Calculated properties

Q: What does r²SCAN+rVV10 give for orthorhombic La2Cu3Zn2 (Cmcm)?
A: The density ρ is 7.29 g cm⁻³, the energy relative to the most stable decomposition products is 33 meV/atom, the cohesive energy of the solid is 3.69 eV/atom and the total density of states (TDOS) at E_F is 0.63 per eV per atom.

Task: estimate the r2SCAN result for monoclinic KN3O4 (P21/c).
Answer: modulus of elasticity in shear 9 GPa and modulus of elasticity 23 GPa